Computed values

PBEsol run on AlBaIn3 (I4mm, No. 107) finished: magnetic moment = 0.0 μB per atom
r²SCAN run on LaAgSn (P63mc) finished: magnetic moment = 0.0 μB per atom